1. MgCdCaO$_3$ (magnesium cadmium calcium oxide) (C2/m, No. 12): DFT (r2SCAN) V/N 14.2 A^3/atom